DFT (r2SCAN) run on amorphous InGaZnO4 of low density (5.24 g/cm³), O atom (of a hydroxyl; neighbours Zn at 2.03 Å (which has 4 O), Zn at 2.11 Å (4 O), Zn at 2.12 Å (4 O); H at 0.971 Å; 0.97 Å from the defect) at interstitial H (charge +1; as a hydroxyl; nearest metals Zn at 2.5 Å, Zn at 2.6 Å, Zn at 2.6 Å, In at 2.7 Å and In at 3.2 Å) (remark: such values missed their lab check; a learned potential made the glass; includes a lasting rearrangement of the glass) finished: C_Q(¹⁷O) = -5.97 MHz, quadrupolar asymmetry parameter ηQ = 0.61
HSE06 on r2SCAN geometries run on a-In–Ga–Zn–O with cation ratio In:Ga:Zn = 1:3:6, O atom (bonded to 1 Ga and 2 Zn at 1.83 to 1.94 Å), defect-free, quenched sample 1 (remark: such values missed their lab check; a learned potential made the glass; the sign means little, as η is near 1) finished: C_Q(¹⁷O) = -4.68 MHz
LAK on r2SCAN geometries run on a-In–Ga–Zn–O with cation ratio In:Ga:Zn = 2:2:1, O atom (bonded to 4 In; 2.63 Å from the defect) at interstitial H (charge +1; as a hydroxyl; nearest metals In at 2.5 Å, In at 2.7 Å, In at 2.7 Å, In at 2.7 Å and Zn at 2.7 Å) (remark: such values missed their lab check; a learned potential made the glass; includes a lasting rearrangement of the glass) finished: C_Q(¹⁷O) = 1.94 MHz
HSE06 on r2SCAN geometries run on a-In–Ga–Zn–O with cation ratio In:Ga:Zn = 3:1:1, O atom (bonded to 1 In, 1 Ga and 2 Zn; 2.99 Å from the defect) at an O vacancy holding one H (charge -1; as H on metal; the missing O was bonded to 2 In and 1 Zn; nearest metals In at 1.6 Å, In at 2.1 Å, In at 2.2 Å, Zn at 2.6 Å and Zn at 3.1 Å) (remark: such values missed their lab check; a learned potential made the glass; it may ionize in a larger cell; metals trap two of the electrons, and in HSE06 such forms are almost never as stable as charge +1) finished: C_Q(¹⁷O) = 1.69 MHz
LAK on r2SCAN geometries run on amorphous In-Ga-Zn oxide (In:Ga:Zn = 4:2:3), O atom (bonded to 2 In, 1 Ga and 1 Zn; 2.64 Å from the defect) at an O vacancy (charge +2; the missing O was bonded to 2 In, 1 Ga and 1 Zn; nearest metals Zn at 2.0 Å, In at 2.2 Å, Ga at 2.3 Å, In at 2.6 Å and Zn at 3.1 Å) (remark: such values missed their lab check; a learned potential made the glass; the sign means little, as η is near 1) finished: C_Q(¹⁷O) = -1.62 MHz
LAK on r2SCAN geometries run on a-In–Ga–Zn–O with cation ratio In:Ga:Zn = 2:1:1, O atom (bonded to 3 In; 3.02 Å from the defect) at an O vacancy (charge 0; the missing O was bonded to 1 In, 1 Ga and 1 Zn; nearest metals Ga at 1.4 Å, In at 1.8 Å, Zn at 2.0 Å, In at 3.6 Å and In at 3.8 Å) (remark: such values missed their lab check; a learned potential made the glass) finished: C_Q(¹⁷O) = 4.57 MHz
HSE06 on r2SCAN geometries run on a-In-Ga-O (cation ratio In:Ga = 1:2), O atom (bonded to 3 Ga; 3.08 Å from the defect) at an O vacancy (charge +2; the missing O was bonded to 1 In and 2 Ga; nearest metals Ga at 1.7 Å, Ga at 1.9 Å, In at 2.2 Å, In at 3.2 Å and Ga at 3.5 Å) (remark: such values missed their lab check; a learned potential made the glass) finished: C_Q(¹⁷O) = 6.36 MHz
HSE06 on r2SCAN geometries run on a-Ga-Zn-O (cation ratio Ga:Zn = 1:2), O atom (of a hydroxyl; neighbours Zn at 2.00 Å (which has 4 O), Zn at 2.06 Å (4 O), Zn at 2.08 Å (4 O); H at 0.970 Å; 0.97 Å from the defect) at interstitial H (charge -1; as a hydroxyl; nearest metals Zn at 2.4 Å, Ga at 2.5 Å, Zn at 2.5 Å, Zn at 2.5 Å and Ga at 3.0 Å) (remark: such values missed their lab check; a learned potential made the glass; metals trap two of the electrons, and in HSE06 such forms are almost never as stable as charge +1) finished: C_Q(¹⁷O) = -6.31 MHz, quadrupolar asymmetry parameter ηQ = 0.33